- AuCu3-type YSn3, r2SCAN-relaxed structure: r2SCAN meta-GGA ρ₀ × λ, isotropic constant electron mean free path 9.11 ×10⁻¹⁶ Ω m²
- hexagonal nickel monoantimonide, r2SCAN-relaxed structure: DFT (PBEsol) ρ₀λ product along a (constant mean free path approximation) 9.40 ×10⁻¹⁶ Ω m², ρ₀λ product along c (constant mean free path approximation) 10.2 ×10⁻¹⁶ Ω m², ρ_0λ from the directionally averaged conductivity in the constant-mean-free-path approximation 9.65 ×10⁻¹⁶ Ω m²